CuC$_{4}$ONH$_{7}$Cl [C2/m]; r2SCAN with spin–orbit coupling; valence spin splitting 0.00 meV; valence spin splitting coefficient α 0.00 eV Å; conduction spin splitting 0.00 meV; conduction spin splitting coefficient α 0.00 eV Å
Sr2LaRuO6 (strontium lanthanum ruthenium oxide) [C2/m, no. 12]; r²SCAN; mean Bader charge (Sr) 1.62 e; mean Bader charge (La) 2.07 e; mean Bader charge (Ru) 2.15 e; mean Bader charge (O) -1.24 e
RbTl$_{2}$VBr$_{8}$ [P2/m]; r2SCAN+rVV10; energy of formation -1.02 eV/atom
MnSeO$_{4}$·5H$_{2}$O [P-1]; r2SCAN+U+rVV10; bulk over shear modulus 2.35; longitudinal sound speed 4.72 km/s; transverse sound speed 2.46 km/s; mean sound speed 2.75 km/s; Debye temperature 392 K; minimum lattice thermal conductivity 1.2 W/(m K)